DFT results

DFT (PBEsol) predicts that a (11-20)-oriented surface of Sn3SSeTe (No. 156) (6.4 Å film) (remark: doubtful: the gap is so narrow that the bands may be crossed or inverted) has a calculated minimum vertical band gap of 0.381 eV.
DFT (PBEsol) gives the ferroelectric orthorhombic zirconia(100) surface (d<sub>slab</sub> = 5.3 Å) (remark: doubtful: a label or description may not fit the structure that was computed) an average nearest-neighbor distance ⟨d<sub>NN</sub>⟩ of 2.003 Å, a distance between the top and bottom atomic planes of the slab of 4.496 Å and a minimum interatomic distance of 1.999 Å.
DFT-LDA gives a Rb dopant on a K site in KNaTiF6 (No. 216) (1 in 4) (remark: doubtful: it includes the strain energy of another functional's geometry) a substitution energy E<sub>sub</sub> of -0.06 eV.
PBE+D3 gives a Li dopant on a Zn site (LiZn) in Mg<sub>3</sub>ZnO<sub>4</sub> (No. 25) (biaxial strain: +0.75%, strain plane: (010) ({0001} in the hexagonal basis), doping level: 1 in 4) (remark: doubtful) a total spin moment per cell of 0.481 μB and a maximum site-projected spin moment of 0.106 μB.